formula, space group, case, method, remark, result
AuKS3, "C2/c, no. 15", "(001)-oriented surface, 3.4 Å slab", HSE06, -, electron affinity 2.23 eV
CuRh3, "I4/mmm, no. 139", "Ag replacing Cu (AgCu), 10% Ag-doped", optB88-vdW, -, density of states within about 0.4 eV of the Fermi level 1.460 states/eV per atom
ordered Zr0.5Ti1.5N, "Amm2, no. 38", "(010)-oriented surface, 10.4 Å slab", GGA-PBEsol, -, surface energy 2.35 J/m²
HfN5Y4, "I4/m, no. 87", "(110)-oriented surface, 10.7 Å slab", GGA-PBEsol, -, work function 1.55 eV
nickel germanate, "Fd-3m, no. 227", "Rh replacing Ni (RhNi), sublattice concentration 1/8", HSE06, doubtful, computed widest gap near the Fermi level 1.647 eV; computed gap between filled and empty levels 1.647 eV; net spin moment of the cell 13 μB; largest spin moment on one atom 1.722 μB
Al7La2Mg, "P-4m2, no. 115", "Pb replacing Al (PbAl) (site 2 of 5), sublattice concentration 1/28", r2SCAN+SOC, -, density of states within about 0.4 eV of the Fermi level 0.448 states/eV per atom
AuNb6Ni, "Pm-3, no. 200", "neutral antisite Ni on the Nb sublattice (NiNb), relative to the pure elements, supercell of 32 atoms", GGA-PBEsol, -, formation energy 0.26 eV
AuInLa, "Pnma, no. 62", "(001)-oriented surface, 12.3 Å slab", r²SCAN, -, mean distance to the nearest neighbour 2.928 Å; distance between the film's outermost nuclei 11.03 Å; shortest distance between two atoms 2.850 Å